Calculated properties

r2SCAN meta-GGA predicts that ZrOSe (P213) has an electronic permittivity by r2SCAN of 8.25.